At the r²SCAN-D4/SMD//B3LYP-D4 level, H3PO4-induced scission of the Si–O linkage of SiF3-OH in the aqueous phase (3 further explicit waters, etchant at 1 mol/L, associative path) (remark: this method missed its lab check; in ωB97M-V/SMD it lies below a neighboring minimum, so is no barrier from that side) shows a Gibbs free energy change at 25 °C from the isolated reactants to the third transition state (transfer of hydrogen) of 8.2 kJ/mol. According to transition-state theory on rev-vdW-DF2//r²SCAN+rVV10, the reaction [C4H10O3Si]H* + HfCp(NMe2)3 → [C4H10O3Si]Hf(C5H5)(NMe2)2* + HNMe2 (HfCp(NMe2)3 = (cyclopentadienyl)tris(dimethylamido)hafnium) at a full inhibitor layer of butyltrihydroxysilane (bound by Si(nBu)(OH)3 + NH2* → SiC4H11O3* + NH3; 3.4 per nm²) on amorphous Si3N4 with 4.3 NH2 and 4.3 NH per 100 Å² of surface (1.16 nm² cell, gas at 10 Pa) (remark: not checked against measurements; an unconfirmed saddle; its edge-sharing tetrahedra may be unusually reactive; one patch of a glass that a learned potential made; the slab has a lower form; with estimated vibrations) has an E_a(from adsorbed state, 250 °C) in the Arrhenius rate law of 0.88 eV, a decadic logarithm of the rate coefficient in s⁻¹ for reaction out of the adsorbed state at 250 °C of 0.5, a log10 of the rate constant of the reverse reaction in s⁻¹ at 250 °C of 10.5 and a lg of the reactive collision probability at the surface at 250 °C of -13.7. At the r²SCAN level, an O atom (bonded to 1 In and 2 Zn; to 1 In and 3 Zn without the defect; 3.56 Å from the defect) at an O vacancy (charge +2; the missing O was bonded to 2 In and 1 Ga; nearest metals In at 2.2 Å, Ga at 2.9 Å, Zn at 3.2 Å, In at 3.4 Å and Ga at 3.8 Å) in amorphous In-Ga-Zn-O (In:Ga:Zn = 2:1:1) (remark: not checked against measurements; a learned potential made the glass; without the cell's charged background, about 0.2 eV higher per unit of positive charge; with the core hole its sign may differ) shows an O 1s XPS binding energy shift (initial-state approximation) referenced to the mean of all O sites in the defect-free film of -0.01 eV and an initial-state contribution to the O 1s binding energy shift, referenced to the same atom with no defect present of 0.03 eV. According to HSE, the F_O-F_i complex in monoclinic ZrO2 (P21/c) (in its lowest form at each charge) (remark: the supercell may bias an open shell's anisotropy; not checked against measurements) has a dE_f/dε_∥ ((001) biaxial strain, tension positive, charge state +1, E_F = E_VBM) of 38 meV/% and a dE^f/dε under [100] uniaxial tension, charge state +1, E_F = E_V of 27 meV/%. At the r²SCAN on r²SCAN+rVV10 geometries level, a Si atom (bonded to 4 H, and to N of the surface) of intact adsorbed SiH4 on bare, distorted (100) surface of cubic TaN (coverage 0.65 per nm²) (remark: the thin slab distorts; the surface is metastable, as it has a lower form; at best metastable, as a reacted form is lower) shows a ground-state q_Bader(Si) of 2.67 e, a Si Bader charge (core-hole state, incl. hole charge) of 1.73 e and an adsorbate Bader electron gain in the core-hole state (overstates charge transfer) of 0.86. At the r²SCAN level, an O atom (bonded to 1 Ga and 3 Zn; 3.62 Å from the defect) at interstitial H (charge -1; as H on metal; nearest metals Ga at 1.5 Å, Ga at 2.3 Å, Zn at 2.5 Å, Zn at 3.0 Å and Ga at 3.1 Å) in amorphous In-Ga-Zn-O (In:Ga:Zn = 1:1:4) (remark: not checked against measurements; a learned potential made the glass; usually not the lowest form at this charge; without the cell's charged background, about 0.2 eV higher per unit of positive charge; with the core hole its sign may differ) shows an O 1s XPS binding energy shift (initial-state approximation) referenced to the mean of all O sites in the defect-free film of -0.11 eV and an initial-state contribution to the O 1s binding energy shift, referenced to the same atom with no defect present of -0.02 eV. According to ωB97M-V//ωB97X-D3(BJ), the dissociation of Ir(CO)2(NO)⁺ into Ir(CO)(NO) and CO⁺ in the gas phase (remark: not checked against measurements; unsure, as CCSD(T) disagrees) has a ΔE_diss(0 K) of 7.46 eV. At the PBE0-D3(BJ)//ωB97X-D3(BJ) level, gaseous RuO2I (name: iododioxoruthenium) (remark: not checked against measurements; probably a little low, as the bonds to iodine come out too short) shows a VEA of 3.11 eV and an anion VDE of 3.41 eV. According to r²SCAN + Boltzmann transport, D513 Cu2Al3(11-20) with 16.2 O atoms per nm², deposited at random and annealed (mean of 2 samples, 142 Å² surface cell) (remark: this method missed its lab check on pure metals; a wider cell would probably scatter more) has a complement of the specularity parameter, 1 - p (0 for specular scattering) of 0.801, a Δρ·d per surface, thick-film limit, averaged over current directions of 22.76 μΩ cm nm, a (ρ − ρ_bulk)·d per surface of a thick film, current parallel to [0001] of 28.16 μΩ cm nm and a (ρ − ρ_bulk)·d per surface of a thick film, current parallel to [1-100] of 17.31 μΩ cm nm. At the HSE06 ΔSCF on r²SCAN+rVV10 geometries level, an O atom (in C4H11OSi; bonded to C and Si; accepting an H bond from O) of the adsorbed product of the step O-H* + SiMe3(OEt) → O-SiMe2(OEt)* + CH4 on amorphous SiO2 with 4.1 OH per nm² (coverage 0.69 per nm²) (remark: its lab check passed, but had no case like this; one small patch, and a learned potential made the glass; the surface is metastable, as it has a lower form; the product may have lower forms) shows a binding energy E_b of the oxygen 1s level with respect to the vacuum level of the surface without adsorbates (calibrated to one measured line) of 537.93 eV and an O 1s relative binding energy (substrate line set to zero) of -0.24 eV. According to rev-vdW-DF2, SiCl/NbSi2(10-12) adlayer system with Si termination (1.53 nm² cell) (remark: the surface itself rearranges) has a work function at an adsorbate density of 5.2 nm⁻² of 5.43 eV, a q_Bader per adsorbate (average, 5.2 nm⁻²) of -0.21 e, a work function at an adsorbate density of 6.5 nm⁻² of 5.45 eV, a q_Bader per adsorbate (average, 6.5 nm⁻²) of -0.16 e, a work function at an adsorbate density of 10.4 nm⁻² of 5.39 eV and a q_Bader per adsorbate (average, 10.4 nm⁻²) of -0.11 e. At the optB88-vdW//rev-vdW-DF2 level, the reaction CH2CH(CH)O* + O* → CH2CH(C)O* + OH* on Rh(211) (remark: the same calculation in rev-vdW-DF2 missed its lab check) shows an activation energy relative to the separately adsorbed reactants of 1.38 eV. According to ωB97M-V//ωB97X-D3(BJ), gaseous SrCl2 (name: strontium dichloride) has a proportion of Sr 5s character in the extra electron's orbital in the optimised anion structure of 68 %, a proportion of the added electron's orbital lying outside the occupied shells of the free atoms at the optimized anion geometry of 27 % and a √⟨r²⟩ of the excess-electron orbital at the anion's equilibrium structure of 2.9 Å. According to r²SCAN+rVV10, acetic acid adsorbed on fluorinated monoclinic HfO2(001), with 7.6 bridging F per nm² (coverage 0.95 per nm², intact) (remark: one of several forms of this termination; the surface is metastable, as it has a lower form) has an energy cost of deforming the surface to its adsorbed geometry of 0.36 eV, a ΔE_def of the adsorbate of 0.32 eV, an adsorbate-surface interaction energy E_int at the adsorbed geometry of -2.39 eV and a nonlocal dispersion contribution to the adsorption energy of -0.26 eV. At the r²SCAN-D4//ωB97X-D3(BJ) level, the gas-phase dissociative ionization e⁻ + NiCl2(NCMe) → NiCl2⁺ + MeCN + 2 e⁻ (NCMe: acetonitrile) (remark: not checked against measurements; a ground state's spin is unsure) shows a thermochemical threshold at 0 K of 12.28 eV. According to B2GP-PLYP-D3(BJ)//ωB97X-D3(BJ), GeI2⁻ formation by electron attachment to gas-phase GeHI2 with loss of a neutral hydrogen atom (remark: not checked against measurements) has a thermochemical threshold at 0 K of -0.41 eV. According to r²SCAN+rVV10, one W atom on free-standing monolayer h-BN with a divacancy (at the transition state for passing through) has a normal distance to the central plane of the 2D layer of 0.00 Å, a net atomic charge of W from Bader analysis of 1.30 e, a Hirshfeld spin moment of W of 0.09 Bohr magnetons, a total magnetic moment of 0 Bohr magnetons, a r_min(W–N) of 1.91 Å and a r_min(W–B) of 2.18 Å. At the r²SCAN ΔSCF on r²SCAN+rVV10 geometries level, a Mo atom (in C5MoO5; bonded to 5 C and O, and to 2 Al of the surface) of reacted Mo(CO)6 (split into C5MoO5 (on Al and Ru) and CO (on Al and Ru)) on bare RuAl(110) (coverage 1.00 per nm²) (remark: its lab check passed, but had no case like this; its calibration, in a metal, may not carry over; other products may be lower; less sure for a transition metal in a compound) shows a Mo 3d5/2 BE (vs. E_F, one-point calibration to experiment) of 227.47 eV. According to LAK on r²SCAN geometries, an O atom (bonded to 2 In and 1 Ga; 2.62 Å from the defect) at an O vacancy holding one H (charge -1; as H on metal; the missing O was bonded to 1 In, 2 Ga and 1 Zn; nearest metals Ga at 1.8 Å, In at 2.0 Å, In at 2.2 Å, Zn at 2.5 Å and In at 3.2 Å) in amorphous In-Ga-Zn-O (In:Ga:Zn = 1:2:1) (remark: such values missed their lab check; a learned potential made the glass; the structure isn't a minimum in HSE06; metals trap two of the electrons, and in HSE06 such forms are almost never as stable as charge +1) has a ¹⁷O quadrupole coupling constant (C_Q) of 4.39 MHz. At the r²SCAN level, P substituting on the Al site at the (211) twin interface in the θ phase CuAl2 (substituting for Al 1.5 Å from the boundary plane, one solute atom per 0.74 nm²) (remark: not checked against measurements) shows a segregation energy from substitutional solution in the CuAl2 bulk (negative when the solute is bound) of -0.12 eV. At the DD-r²SCAN level, Au on C's site in C (Fd-3m) (in its lowest form at each charge) (remark: the spin is unsure) shows a (0/1−) charge transition level above the VBM of 3.69 eV, a pressure coefficient of ε(0/-1) − E_V of 4 meV/GPa and a pressure coefficient of E_C − ε(0/-1) of 2 meV/GPa. According to ωB97X-D3(BJ), gaseous BH(OMe)⁻ (singlet, anion of: hydrido(methoxo)boron) has a Hirshfeld charge on B of -0.48 e, a Hirshfeld charge q of the H atom bonded only to the central B of -0.16 e and a total Hirshfeld charge of the OCH₃ ligand of -0.36 e. At the scalar-relativistic r²SCAN level, a single gas-phase pair of neutral Y and W atoms (lowest electronic state found, relative to the separate atoms) (remark: not checked against measurements) shows an energy relative to the separated atoms at R = 0.8 Å of 594.0 eV, an energy relative to the separated atoms at R = 0.9 Å of 361.8 eV and an energy relative to the separated atoms at R = 1 Å of 222.6 eV. According to PBEsol (partly with r²SCAN force constants) + T-matrix and Boltzmann transport, a Li_i center in diamond cubic Si (charge +1, no free-carrier scattering, 1e20 defects/cm³) (remark: the same calculation in r2SCAN missed its lab check on dopants that give free carriers) has a loss of lattice thermal conductivity (LTC) at room temperature of 14 % and a 1/κ_defective − 1/κ_pristine at room temperature of 1.3 m K/kW.